- thortveitite-type Sc₂Si₂O₇: SOGGA calculated widest gap near the Fermi level 4.414 eV, calculated gap between filled and empty levels 4.414 eV
- HfW2MoSi8 in Fmmm, Ge substituting for Si (next to 1 Mo, 5 Si and 4 W), 1 in 16: r2SCAN+SOC (remark: doubtful: it includes the strain energy of another functional's geometry) substitution energy 0.6 eV
- TaNi₂P₂, (11-20)-oriented film, about 15 Å thick (on the ordered crystal's own axes): LDA density of states within about 0.2 eV of the Fermi level 0.565 states/eV per atom
- Ru₂Cu₃Pt₅Al₄ in Amm2: HSE06 density of states within about 0.4 eV of the Fermi level 0.393 states/eV per atom
- (100)-oriented CsAgCl₂ surface in P4/nmm, 12.4 Å film: HSEsol (remark: doubtful: it includes the strain energy of another functional's geometry) surface energy 0.2 J/m²
- CaTi2O4 in Cmcm: SevenNet-l3i5 (machine-learned potential) formation energy -3.0 eV per atom
- Cr₂Nb₂C₃Si in P3m1, Sn-on-Si substitution (12-fold site), 25% Sn: LDA (remark: doubtful) density of states within about 0.4 eV of the Fermi level 0.771 states/eV per atom, spin polarisation near the Fermi level 19.03 %, net spin moment of the cell 6.884 μB, largest spin moment on one atom 1.504 μB
- Y4SnSbSe2 in P2/m: vdW-DF2 volume 29 Å³ per atom